At the DFT (r2SCAN) level, the (20-21) facet of trigonal MgRhBi2 in P-3m1 shows a workfunction of 4.07 eV.

At the DFT (r2SCAN) level, the (102) facet of tetragonal FeCuAl in P4/nmm shows a workfunction of 4.39 eV.